Calculated properties

Q: What does r2SCAN meta-GGA give for VB on a 6H-SiC(0001) substrate?
A: The interface energy is 3.25 J/m².

Task: estimate the r2SCAN meta-GGA result for PdSn$_3$ on a BP(001) substrate.
Answer: interface energy 1.00 J/m²